Computed values

compound & space group & theory & calculated band-gap energy [eV] \\
\hline
tetragonal Ba2 Sb1 & I4/mmm, No. 139 & HSE06 & 0.0 \\